| crystal | case | method | remark | nuclear quadrupole coupling constant C_Q of ¹⁷O [MHz] |
|---|---|---|---|---|
| InGaZnO4 in a low-density amorphous state at 5.53 g/cm³ | O atom (bonded to 2 In and 1 Zn; 3.08 Å from the defect) at an O vacancy holding one H (charge +1; as H on metal; the missing O was bonded to 3 In and 1 Ga; nearest metals Ga at 1.9 Å, In at 2.2 Å, In at 2.4 Å, In at 2.6 Å and Zn at 3.3 Å) | LAK on r2SCAN geometries | such values missed their lab check; a learned potential made the glass; includes a lasting rearrangement of the glass | 3.90 |